Au self-diffusion along the Σ5 (001) twist grain boundary in fcc Au was studied in r2SCAN meta-GGA (remark: this method missed its lab check), where its vacancy formation energy E_v^f (Au) equals 0.40 eV.